{"compound": "orthorhombic W₂Ru₅Co", "space_group": "No. 38", "method": "PET-OMat-S (machine-learned potential)", "formation energy per atom [eV/atom]": -0.1}
{"compound": "tetragonal Mg₃RuAu₂", "space_group": "No. 123", "method": "PET-OMat-S (machine-learned potential)", "V/N [A^3/atom]": 17}
{"compound": "C12H6N2O2S2", "space_group": "P21/c", "method": "r²SCAN0", "calculated energy band gap [eV]": 2.4}
{"compound": "tetragonal CdHgSi₂P₄", "space_group": "No. 82", "method": "DFT (r2SCAN)", "calculated smallest valence-to-conduction band gap at the same k-point [eV]": 1.621}
{"compound": "orthorhombic Ag₃PS₄", "space_group": "No. 31", "method": "DFT (r2SCAN)", "average electron effective mass [mₑ]": 0.25}
{"compound": "Mg4Sc5Ni", "space_group": "P4/mmm", "system": "-1% uniaxial strain along [001]", "method": "hybrid DFT (HSE06)", "density of states within about 0.2 eV of the Fermi energy [states/eV per atom]": 0.576, "energy relative to the unstrained structure [meV atom⁻¹]": 0.236, "applied uniaxial stress (σ > 0 for tension) [GPa]": -0.394}
{"compound": "triclinic ordered Hf₀.₅Ti₀.₅Se₂", "space_group": "No. 2", "method": "rVV10", "density of states within about 0.4 eV of the Fermi energy [states/eV per atom]": 0.301}
{"compound": "monoclinic Mg₂AgGaSeO₃", "space_group": "No. 8", "method": "DFT-PBEsol", "calculated energy band gap [eV]": 0.7}
{"compound": "orthorhombic N", "space_group": "No. 71", "method": "rev-vdW-DF2", "a-axis lattice constant [Å]": 3.672, "b lattice parameter [Å]": 4.716, "unit cell dimension c [Å]": 4.773, "ρ [g/cm³]": 1.125, "nearest-neighbor distance averaged over all atoms [Å]": 1.111, "shortest N–neighbor distance in the first coordination shell [Å]": 1.111, "experiment": "N2 (solid, Pa-3): density = 1.03 g/cm³ (corrected to 0 K)"}
{"compound": "CoPt2Cu", "space_group": "P4/mmm", "method": "r²SCAN+SOC", "total magnetic moment per atom [μB per atom]": 0.6}
{"compound": "tetragonal ZrPt₈", "space_group": "No. 139", "method": "BEEF-vdW", "formation energy per atom [eV/atom]": -0.5}
{"compound": "LiScPdGe", "space_group": "P4/nmm", "method": "PBEsol+DMFT", "largest screened d-shell local moment in the paramagnetic phase [μB]": 0.017, "maximum short-time (τ = 0) d-shell moment [μB]": 0.768, "quasi-particle mass in units of the bare band mass": 1.004}
{"compound": "rhombohedral Cd₅Hg₂Se₇", "space_group": "No. 160", "method": "SevenNet-l3i5 (machine-learned potential)", "shear modulus (VRH average) [GPa]": 13.30, "Young's modulus (Voigt–Reuss–Hill average) [GPa]": 36.28, "elastic stiffness constant C11 [GPa]": 66.07, "elastic stiffness constant C12 [GPa]": 35.58, "elastic stiffness constant C13 [GPa]": 31.46, "elastic stiffness constant C33 [GPa]": 69.43}
{"compound": "trigonal Hf₃S₄SeTe", "space_group": "No. 156", "method": "HSE06+D3(BJ)", "remark": "doubtful: it includes the strain energy of another functional's geometry", "formation energy per atom [eV/atom]": -1.6}
{"compound": "tetragonal MoCuAl₂", "space_group": "No. 123", "method": "OFR2", "reflectance (589 nm) [%]": 46.14, "index of refraction n for 589 nm light": 3.231, "extinction coefficient at 589 nm": 2.468, "index of refraction n for 193 nm light": 2.002, "extinction coefficient at 193 nm": 2.464}
{"compound": "orthorhombic BSe", "space_group": "No. 42", "method": "RPA@r²SCAN", "energy difference ΔE with respect to the R3m phase [meV atom⁻¹]": 3.62}